DFT results

HSE06 hybrid DFT gives a platinum substitutional adjacent to a lithium interstitial in Si (silicon) (charge -1, spin 1, about Cs symmetry, nucleus: Pt with 4 Si at 2.32 to 2.35 Å and 1 Li at 2.45 Å, part of the defect and with the most spin) (remark: transition-metal guests' couplings missed their lab check; the ground state is unsure; sensitive to the k-mesh; much of the isotropic part may be the PAW potential's error; rough, as it's sensitive to the k-mesh; the orbital term is left out, and may be large) an A_iso(¹⁹⁵Pt) of -38.1 MHz. DD-PBE0 on HSE06 geometries predicts that a platinum atom occupying a magnesium lattice site in MgO (magnesium oxide) (charge -1, spin 1/2, about D4h symmetry, nucleus: Pt with 6 O at 2.24 to 2.45 Å, part of the defect and with the most spin) (remark: transition-metal guests' couplings missed their lab check; much of the isotropic part may be the PAW potential's error; the orbital term is left out, and may be large) has an A_iso(¹⁹⁵Pt) of -2777 MHz.